First-principles data

| crystal | space group | system | theory | V/N [Å^3/atom] |
|---|---|---|---|---|
| Ba7 Ca1 O24 Zn16 | Fmmm | - | r²SCANh | 13 |
| Ag1 In2 Sb1 Te2 | Cm | non-spin-polarized | r²SCAN+rVV10 | 34 |
| Hg2 I1 Sb1 | P4̄m2 | non-spin-polarized | r²SCAN+rVV10 | 37 |
| Sr3Bi2Se6 | R-3m | - | HSE06+D3 | 28 |
| pyrochlore holmium stannate | - | - | DFT-r2SCAN | 13 |
| Mg7Tl5 | Cmmm | - | DFT-r2SCAN | 24 |
| Ge3 Sc2 Y3 | P6₃/mcm | - | DFT-r2SCAN | 23 |
| Hf1 N1 Ti1 Zn1 | P6₃mc | - | DFT-r2SCAN | 14 |